Computed values

Within GGA-PBEsol, Pb2MgS2Se in P-3m1 (+1% biaxial strain in the (0001) plane) is found to have a strain perpendicular to the (0001) plane of -0.972 %.
MnFeCo4Ni2 in P3m1 (-1% biaxial strain in the (0001) plane) was studied in GGA-PBEsol, where its strain perpendicular to the (0001) plane equals 0.557 %.
Al3In3N4As2 in P3m1 (-1.5% biaxial strain in the (0001) plane) was studied in r2SCAN meta-GGA, where its strain perpendicular to the (0001) plane equals 1.033 %.
paraelectric NbLiO3 (-4.5% biaxial strain in the (0001) plane) was studied in GGA-PBEsol, where its strain perpendicular to the (0001) plane equals 3.832 %.
Within PBE+D3(BJ), MoNbS3Se in P3m1 (+2.4% biaxial strain in the (0001) plane) is found to have a strain perpendicular to the (0001) plane of -0.728 %.
GaScO3 in R3c (+2% biaxial strain in the (0001) plane) was studied in GGA-PBE, where its strain perpendicular to the (0001) plane equals -1.622 %.
ordered Ta0.4Nb0.6C in R-3m (-1% biaxial strain in the (0001) plane) was studied in GGA-PBE, where its strain perpendicular to the (0001) plane equals 0.739 %.
Within PBE+D3(BJ), MoWS2Se2 in P-6m2 (-1.5% biaxial strain in the (0001) plane) is found to have a strain perpendicular to the (0001) plane of 0.546 %.